DFT results

Within r2SCAN meta-GGA, monoclinic NaGe2N3 [Cc] is found to have a total magnetic moment per atom of 0.00 Bohr magnetons per atom.

2H-lanthanum dibromide was studied in r2SCAN+rVV10, where its largest local moment equals 0.34 Bohr magnetons, its μ_0M equals 0.00 T and its energy gain of the FM state over the most stable alternative spin configuration equals -2 meV per magnetic atom.

Within r2SCAN+rVV10, rhombohedral NbTeCl [R3m] is found to have a D_calc of 5.99 g/cm^3, an energy above the convex hull of competing phases of 50 meV atom⁻¹ and an E_coh per atom of 4.55 eV per atom.

Within DFT (PBE), tetragonal Bi2HoO4Br [P4/mmm] is found to have a modulus of elasticity in shear of 35 GPa and an elastic modulus of 90 GPa.